Simulation summary

- bare W(110) slab, bis(tert-butylimido)bis(dimethylamido)molybdenum adsorbed on a full inhibitor layer of butanal (bound by butanal → C4H7O* + ½ H2; 4.0 per nm²), less one molecule per cell,, 1.48 nm² supercell: transition-state theory on rev-vdW-DF2//r²SCAN+rVV10 (remark: not checked against measurements; with estimated vibrations) Arrhenius activation energy for molecular desorption (250 °C) 0.77 eV, log10[k_des,mol (s⁻¹)] at 150 °C 10.6, log10[k_des,mol (s⁻¹)] at 250 °C 12.3
- methylated a-SiO2 representing SiOCH, with surface densities of 2.8 nm⁻² for Si-CH3 and 1.4 nm⁻² for OH, H2 adsorbed on a full inhibitor layer of methanesulfonic acid (bound by MeSO3H + OH* → CH3SO3* + H2O; 0.7 per nm²), 1.45 nm² supercell: transition-state theory on HSE06-D3(BJ)//r²SCAN+rVV10 (remark: r2SCAN+rVV10 missed its lab check on layers' densities and losses; one patch of a glass that a learned potential made; the slab may have a lower form) Arrhenius activation energy for molecular desorption (250 °C) 0.02 eV, log10[k_des,mol (s⁻¹)] at 150 °C 11.7, log10[k_des,mol (s⁻¹)] at 250 °C 11.8, log10[k_des,mol (s⁻¹)] at 350 °C 11.8, log10[k_des,mol (s⁻¹)] at 450 °C 11.8
- a-HfO2 (6.7 OH/nm²), hexamethyldisilazane adsorbed, 1.19 nm² supercell: transition-state theory on rev-vdW-DF2//r²SCAN+rVV10 (remark: not checked against measurements; one patch of a glass that a learned potential made) Arrhenius activation energy for molecular desorption (250 °C) 0.83 eV, log10[k_des,mol (s⁻¹)] at 150 °C 9.1, log10[k_des,mol (s⁻¹)] at 250 °C 11.0, log10[k_des,mol (s⁻¹)] at 350 °C 12.3, log10[k_des,mol (s⁻¹)] at 450 °C 13.2
- bare Ru(0001) slab, isopropoxodimethylaluminium adsorbed on a full inhibitor layer of bis(dimethylamino)dimethylsilane (bound by SiMe2(NMe2)2 → SiC6H17N2* + ½ H2; 1.9 per nm²), less one molecule per cell,, 1.57 nm² supercell: transition-state theory on rev-vdW-DF2//r²SCAN+rVV10 (remark: not checked against measurements; with estimated vibrations) Arrhenius activation energy for molecular desorption (250 °C) 1.93 eV, log10[k_des,mol (s⁻¹)] at 150 °C -3.4, log10[k_des,mol (s⁻¹)] at 250 °C 1.0, log10[k_des,mol (s⁻¹)] at 350 °C 4.0
- bare Mo(110) slab, tetrakis(dimethylamido)hafnium adsorbed on a full inhibitor layer of trimethoxy(propyl)silane (bound by Si(nPr)(OMe)3 → SiC5H13O2* + CH2O* + ½ H2; 2.0 per nm²), 1.54 nm² supercell: transition-state theory on optB88-vdW//r²SCAN+rVV10 (remark: not checked against measurements; with estimated vibrations) Arrhenius activation energy for molecular desorption (250 °C) 0.87 eV, log10[k_des,mol (s⁻¹)] at 150 °C 8.7, log10[k_des,mol (s⁻¹)] at 250 °C 10.7, log10[k_des,mol (s⁻¹)] at 350 °C 12.1
- amorphous Si3N4 surface with 4.3 NH2 and 4.3 NH groups per nm² after MoCl5 reacts with N-H* to form N-MoCl4* and release HCl, H2 adsorbed, 1.16 nm² supercell: transition-state theory on optB88-vdW//r²SCAN+rVV10 (remark: not checked against measurements; one patch of a glass that a learned potential made; the precursor's own reaction is doubtful; the slab has a lower form) Arrhenius activation energy for molecular desorption (250 °C) 0.02 eV, log10[k_des,mol (s⁻¹)] at 150 °C 12.3, log10[k_des,mol (s⁻¹)] at 250 °C 12.4, log10[k_des,mol (s⁻¹)] at 350 °C 12.4, log10[k_des,mol (s⁻¹)] at 450 °C 12.4
- a-Al2O3 (7.2 OH/nm²), bis(ethylbenzene)molybdenum adsorbed on a full inhibitor layer of aniline (bound by aniline + OH* → C6H6N* + H2O; 4.5 per nm²), 1.11 nm² supercell: transition-state theory on r²SCAN+rVV10 (remark: not checked against measurements; crowded by its periodic images; one patch of a glass that a learned potential made; the slab has a lower form; with estimated vibrations) Arrhenius activation energy for molecular desorption (250 °C) 0.65 eV, log10 of the desorption prefactor of the molecularly adsorbed species in s⁻¹ at 250 °C 18.4, log10[k_des,mol (s⁻¹)] at 150 °C 10.7, log10[k_des,mol (s⁻¹)] at 250 °C 12.2
- a-Ta2O5 (4.7 OH/nm²), bis(ethylcyclopentadienyl)ruthenium adsorbed on a full inhibitor layer of acetic acid (bound by AcOH + OH* → C2H3O2* + H2O; 3.9 per nm²), less one molecule per cell,, 1.27 nm² supercell: transition-state theory on rev-vdW-DF2//r²SCAN+rVV10 (remark: not checked against measurements; one patch of a glass that a learned potential made; the slab has a lower form; with estimated vibrations) Arrhenius activation energy for molecular desorption (250 °C) 1.12 eV, log10[k_des,mol (s⁻¹)] at 150 °C 4.9, log10[k_des,mol (s⁻¹)] at 250 °C 7.4, log10[k_des,mol (s⁻¹)] at 350 °C 9.2
- bare Cu(111), dichlorobis(cyclopentadienyl)hafnium adsorbed, 0.88 nm² cell: transition-state theory on optB88-vdW//r²SCAN+rVV10 (remark: not checked against measurements) Arrhenius activation energy for molecular desorption (250 °C) 0.84 eV, log10[k_des,mol (s⁻¹)] at 150 °C 7.2, log10[k_des,mol (s⁻¹)] at 250 °C 9.1, log10[k_des,mol (s⁻¹)] at 350 °C 10.4, log10[k_des,mol (s⁻¹)] at 450 °C 11.3
- a-TiO2 (4.1 OH/nm²), dichlorobis(cyclopentadienyl)hafnium adsorbed, 1.46 nm² supercell: transition-state theory on ωB97M-V//r²SCAN+rVV10 (remark: not checked against measurements; one patch of a glass that a learned potential made) Arrhenius activation energy for molecular desorption (250 °C) 1.39 eV, log10[k_des,mol (s⁻¹)] at 150 °C 2.4, log10[k_des,mol (s⁻¹)] at 250 °C 5.6, log10[k_des,mol (s⁻¹)] at 350 °C 7.7, log10[k_des,mol (s⁻¹)] at 450 °C 9.2